Calculated properties

## thermal ALD of TaN on N-terminated ε-TaN(10-11) by sequential exposure to TaBr5 and N2H4, doses: 10 Pa for 2 s then 100 Pa for 10 s, with 5 s purges
a mean-field microkinetic model on RPBE//rev-vdW-DF2 (worse than guessing on published processes) results
remark: this model missed its lab check; the model lacks some of a nitride's states, so a lack of growth may be false; no growth of TaN; that may be false, as this functional puts deposition too far uphill
net N deposition per ALD cycle at 400 °C: 0.00 atoms/nm²
net Ta deposition per ALD cycle at 400 °C: 0.00 atoms/nm²